We ran PBEsol on MgCd$_2$S$_3$ [P3m1] (biaxially strained by -3% in the (0001) plane) and found that its static dielectric constant κ is 8.3.

When InGa3Sb4 [Pmm2] is calculated with PBEsol, the lowest zone-center optical phonon frequency (negative if imaginary) is 39.82 cm⁻¹, the lattice thermal conductivity (κ$_{xx}$ + κ$_{yy}$ + κ$_{zz}$)/3 at 300 K is 12.94 W/m-K and the average κ$_L$ at 300 K (isotopically pure) is 13.06 W/m-K.